bare Cu(110), HfCl4 adsorbed on a full inhibitor layer of (dimethylamino)trimethylsilane (bound by SiMe3(NMe2) → SiC5H14N* + ½ H2; 1.9 per nm²), 1.08 nm² cell by r²SCAN+rVV10 -> d_min(Cl_molecule–Cu_surface) 2.28 angstrom, minimum Hf(molecule)–C(inhibitor) distance 2.26 angstrom, height of the precursor's Hf relative to the undisturbed layer's topmost non-H atom -0.4 angstrom, Bader charge of the adsorbate -0.22 e